First-principles data

## As2CaMgSr in Cmc21
diffusion Monte Carlo on cohesion (with LDA's fixed nodes) results
DMC cohesive energy: 3.42 eV/atom